{"formula": "w-aluminum nitride", "case": "Hf–Ga complex (Hf_Al–Ga_Al), charge 0, spin 1/2, about C1 symmetry, nucleus: Al with 4 N at 1.90 to 1.92 Å, 2.97 Å from the atom with the most spin", "xc": "hybrid DFT (HSE06)", "remark": "the isotropic part lacks core polarization", "smallest-magnitude principal component of A(²⁷Al) [MHz]": 0.72, "intermediate-magnitude principal value of the ²⁷Al hyperfine tensor [MHz]": 0.74, "²⁷Al principal hyperfine constant A_ii (largest in magnitude) [MHz]": 25.3}
{"formula": "alpha-alumina", "sg": "R-3c", "case": "Zn–La complex (Zn_Al–La_Al), charge 0, spin 1/2, about C1 symmetry, nucleus: Al with 6 O at 1.85 to 1.96 Å, 1.9 Å from the atom with the most spin", "xc": "hybrid DFT (HSE06)", "remark": "the isotropic part lacks core polarization", "smallest-magnitude principal component of A(²⁷Al) [MHz]": -8.04, "intermediate-magnitude principal value of the ²⁷Al hyperfine tensor [MHz]": -14.0, "²⁷Al principal hyperfine constant A_ii (largest in magnitude) [MHz]": -14.0}